antifluorite K2Se (under biaxial strain of -1.5% in the (001) plane) was studied in DFT-PBEsol, where its m_e* equals 0.32 m₀.
InGa2N3 (Cm) (-3% [010] uniaxial strain) was studied in PBE+D3, where its m_e* equals 0.10 m₀.
Within DFT-r2SCAN, YIn4N5 (I4/m) (+1.5% (001) biaxial strain, out-of-plane dimension fixed) is found to have a m_e* of 0.11 m₀.
Within DFT-PBEsol, Cd3Mg3SSe5 (P3m1) is found to have a m_e* of 0.13 m₀.